DFT results

Formula	Symmetry	System	Method	Remark	E_form [eV]
Cu2Te	C2/m	V_Cu (q = 0) center (11-fold site), 24-site supercell, μ_Te at the Te-rich limit	HSE06+D3(BJ)	doubtful: it includes the strain energy of another functional's geometry	0.43
BiIn2SbTe6	Cm	Cu_i (q = 0) center, 30-atom supercell, elemental reference states	rVV10	-	0.49
Ba2Pt3Ga	Pmm2	V_Pt (q = 0) center (next to 3 Pt), 24-atom supercell, elemental reference states	DFT-LDA	doubtful: it includes the strain energy of another functional's geometry	1.00
CoPd2Ni2	I4/mmm	V_Pd (q = 0) center, 25-atom supercell, elemental reference states	DFT (PBEsol)	-	1.77
Au5In	P2/m	neutral Au vacancy (site 2 of 3), 36-atom cell, Au-rich	DFT-LDA	doubtful: it includes the strain energy of another functional's geometry	1.14
CoNi3Al2	P4mm	V_Co (q = 0) center, 24-atom supercell, elemental reference states	MACE-MPA-0 (machine-learned potential)	-	0.86
ZrMoN2	P-6m2	V_N (q = 0) center (next to 2 Mo and 3 Zr), 32-atom supercell, elemental reference states	MS-B86bl	doubtful: it includes the strain energy of another functional's geometry	1.43
ordered Hf0.5Zr0.5Ni2	F-43m	V_Hf (q = 0) center, 24-atom supercell, elemental reference states	DFT (PBEsol)	-	0.96
InAlS3	C2/m	Al_i (q = 0) center, 30-atom supercell, elemental reference states	rVV10	-	-1.20
Cd2Hg2SSe3	P3m1	S_Se (q = 0) center (site 1 of 3), 32-atom supercell, elemental reference states	DFT (PBEsol)	-	-0.09
Y4Rh3Bi8	P-4m2	neutral Y-on-Bi antisite (site 2 of 4), 30-atom cell, from the pure elements	SevenNet-0 (machine-learned potential)	-	-0.93
Ti3Se5	P-1	V_Ti (q = 0) center (site 4 of 4), 32-site supercell, μ_Ti at the Ti-rich limit	HSE06 hybrid DFT	doubtful: it includes the strain energy of another functional's geometry	3.36
Bi3TeS2	P-3m1	neutral S vacancy (6-fold site), 48-atom cell, from the pure elements	rVV10	-	2.22
SrCa2Cu2	Cc	Cu_Ca (q = 0) center (3-fold site), 30-atom supercell, elemental reference states	r2SCAN meta-GGA	-	1.20
SnGeSSe3	C2/m	Sn_S (q = 0) center, 24-atom supercell, elemental reference states	PET-MAD-S 1.6+D3(BJ) (machine-learned potential)	doubtful: a label or description may not fit the structure that was computed	1.24
MnCo5Ga6	Immm	Mn_Co (q = 0) center (site 2 of 3), 24-atom supercell, elemental reference states	DFT (PBEsol)	doubtful	0.69